DFT results

Crystal, System, Functional, Atoms-in-molecules (AIM) charge on Ru in the ground state [e], "QTAIM charge of Ru in the presence of the core hole, including the hole's charge [e]", max–min spread in initial-state Ru 3d5/2 chemical shifts among like atoms [eV]
"Ru(0001)-p(2×2)-O (θ = 1/4, hcp sites)", surface Ru atom (bonded to 12 Ru; 3.2 Å below the surface's top heavy atom; one of 16 alike), r2SCAN on r2SCAN+rVV10 geometries, 0.05, -0.26, 0.12